With r2SCAN+rVV10, we obtain for a shorted capacitor of wurtzite Al0.67Sc0.33N (0001) on Ti-ended TiN(111) and under W(110) (8 cation planes thick, ordered alloy with zigzag chains of the rarer cation, rock-salt TiN and bcc W strained to fit the film, abrupt single-domain model, polarized away from the top interface, at the interface that the polarization points toward) (remark: not checked against measurements; the bottom electrode is strained by up to 5.6%) an areal density of Sc(film)–Ti(electrode) contacts of 25.3 per nm², a min. contact length (film Sc to electrode Ti) of 2.78 Å, a mean interfacial bond length between film Sc and electrode Ti of 3.69 Å, an areal density of Al(film)–Ti(electrode) contacts of 21.7 per nm², a min. contact length (film Al to electrode Ti) of 3.00 Å and a mean interfacial bond length between film Al and electrode Ti of 3.02 Å.

Calculations on the short-circuited TiN(111)/wz-Al₀.₆₇Sc₀.₃₃N(0001)/TiN(111) heterostructure with each electrode terminated by its Ti plane (8 cation planes thick, ordered alloy with zigzag chains of the rarer cation, rock-salt TiN strained to fit the film, abrupt single-domain model, with Al in place of all the outermost cations at its top interface, polarized away from the top interface, at the interface that the polarization points toward) with r2SCAN+rVV10 (remark: not checked against measurements; the electrode is strained by up to 5.6%) yield an areal density of Sc(film)–Ti(electrode) contacts of 25.3 per nm², a min. contact length (film Sc to electrode Ti) of 2.77 Å, a mean interfacial bond length between film Sc and electrode Ti of 3.68 Å, an areal density of Al(film)–Ti(electrode) contacts of 21.7 per nm², a min. contact length (film Al to electrode Ti) of 3.00 Å and a mean interfacial bond length between film Al and electrode Ti of 3.02 Å.